With DD-PBE0, we obtain for AuScF4 [#123] a theoretical smallest valence-to-conduction band gap at the same k-point of 4.175 eV.
Calculations on B27 HfB with LAK yield a theoretical bandgap energy of 0.00 eV. Experimentally, HfB (phase not stated) has a band gap of 0 eV (a metal, no gap).
Calculations on Zn2Cd4S3Se3 [#156] with Stillinger-Weber (force field) yield a mean atomic volume of 24.5 A^3/atom.
With PBEsol, we obtain for YAuSi [P-6m2] a Debye temperature derived from elastic moduli of 286.9 K.
With r²SCAN+rVV10, we obtain for PdSiS3 [#12] a theoretical bandgap energy of 1.33 eV.
Calculations on Al5As2Sb3 [#166] ((11-20)-plane biaxial strain: -1%) with PET-OMAD-S (machine-learned potential) (remark: without LO-TO splitting) yield a highest Γ-point phonon frequency of 280 cm^-1.
With rMS-RPBEl, we obtain for CdBaOSe [#186] ((0001)-plane biaxial strain: +0.75%) an energy relative to the unstrained structure of 0.741 meV/atom and a direction-averaged in-plane stress σ_ip (positive for tension) of 0.671 GPa.
With PBEsol, we obtain for RhAuMnHf [#216] a net magnetic moment μ of 1.09 μB/atom.
Calculations on GaHCl [I4/mmm] with HSE06 yield a theoretical smallest valence-to-conduction band gap at the same k-point of 3.983 eV.
With DD-r²SCANH, we obtain for InK4I3Br2 [#12] (+3% uniaxial strain parallel to [010]) a theoretical bandgap energy of 4.74 eV.
With HSE12, we obtain for In2AuAg [#123] (at p = 10 GPa) a frequency of the lowest Γ-point optical mode (negative values denote imaginary frequencies) of 71.91 cm^-1.
Calculations on CdAg2SiO4 [#121] with r²SCAN (remark: without LO-TO splitting) yield a highest Γ-point phonon frequency of 875 cm^-1.
Calculations on PtLa2Si3 [#44] with HSE06 yield a ΔE_f of -1.08 eV per atom.
With r²SCAN, we obtain for Ruddlesden–Popper Cd2Cs3Cl7 a mean atomic volume of 31.8 A^3/atom.
With r²SCANh, we obtain for ZnMg4S4Te [#44] a theoretical smallest valence-to-conduction band gap at the same k-point of 2.790 eV.
With PET-OMat-S (machine-learned potential), we obtain for NaTbO2 [I41/amd] (-1% biaxial strain in the (001) plane) a frequency of the lowest Γ-point optical mode (negative values denote imaginary frequencies) of 67.64 cm^-1.
Calculations on IrRu2MnV2 [#139] with PBEsol (remark: not the ground state) yield a net magnetic moment μ of 0.81 μB/atom.
Calculations on LiBa2 [#140] with PET-MAD-S 1.6 (machine-learned potential) (remark: without LO-TO splitting) yield a highest Γ-point phonon frequency of 212 cm^-1.
Calculations on Sr2As2O2Se3 [#12] with PBEsol yield a mean atomic volume of 21.4 A^3/atom.
With r²SCAN, we obtain for CdScCsBr6 [#149] a frequency of the lowest Γ-point optical mode (negative values denote imaginary frequencies) of 34.49 cm^-1.
With PBEsol, we obtain for Al2BP3 [#119] an a-axis length of 3.594 Å, a unit-cell parameter c of 16.04 Å, a density ρ of 2.528 g/cm³ and a mean nearest-neighbour distance of 2.201 Å.
With PBEsol, we obtain for Nb5TaNa2O16 [#1] (remark: doubtful: the cell isn't fully relaxed) a ΔE_f of -2.69 eV per atom.
Calculations on Al2NP [P-4m2] with vdW-DF3-opt2 yield a K_0 of 124 GPa.
With PET-OMAD-S (machine-learned potential), we obtain for rhombohedral BaBiO3 [R-3] (+1.12% shear strain between [1-100] and [0001]) (remark: doubtful: the cells may differ in a second way, such as a distortion that only some of them made, so their differences needn't come from the stated change) a frequency of the lowest Γ-point optical mode (negative values denote imaginary frequencies) of 64.20 cm^-1.
Calculations on Co5Mg [#189] with LDA yield a density of states within about 0.2 eV of the Fermi energy of 1.090 states/eV per atom, a degree of spin polarisation around E_F of -63.77 % and a maximum local spin moment of 1.434 μ_B.
Calculations on hexagonal Mg3BN3 (under uniaxial strain of +3% in the [1-100] direction, other dimensions fixed) with SCAN0 yield a theoretical bandgap energy of 3.18 eV.
With PET-MAD-S 1.6 (machine-learned potential), we obtain for MoTa5Si2 [#115] a frequency of the lowest Γ-point optical mode (negative values denote imaginary frequencies) of 105.6 cm^-1.
With PBEsol+D3(BJ)-ATM, we obtain for In3BN3P [P3m1] a mean atomic volume of 14.4 A^3/atom.
Calculations on Zn2La2AsP [#12] with LDA (remark: doubtful: it includes the strain energy of another functional's geometry) yield an excess enthalpy over a mechanical mixture of P63/mmc LaZnAs and P63/mmc LaZnP of 3.276 meV/atom.
Calculations on Y2MgO4 [#63] with r²SCAN yield an orientationally averaged electronic relative permittivity ε_r,∞ of 3.842 and a zero-frequency electronic refractive index (directional average) of 1.960.
Calculations on ZrTeHBr [#160] with LDA yield an elastic tensor component C13 of 10.79 GPa, an elastic tensor component C33 of 40.25 GPa, an elastic tensor component C44 of 9.54 GPa and a VRH Poisson's ratio of 0.242.
With PET-OMat-S (machine-learned potential), we obtain for InGa3NAs3 [#25] a frequency of the lowest Γ-point optical mode (negative values denote imaginary frequencies) of 49.73 cm^-1.